Computed values

Task: estimate the hybrid DFT (HSE06) result for a Si dangling bond (backed by three Si, a centre of the Pb family) near the interface of Si(110)/SiO2 interface (0.9 Å into the Si from interface 1, total charge 0, reaction: Si• + NH3 → Si-NH2 + H) (remark: one path at one site in one model; the released atom ends up bonded, not free; an end point may not be fully relaxed; more than one step, with one saddle converged; not checked against measurements).
Answer: ΔETS vs. DB⁰ + NH3(g) 1.24 eV